compound  space group  method  magnetic moment per atom [Bohr magnetons per atom]
Cs₂CuGaBi₂  P4₂/m  r2SCAN  0.00
PbLa2ZrO7  Imma  r2SCAN  0.00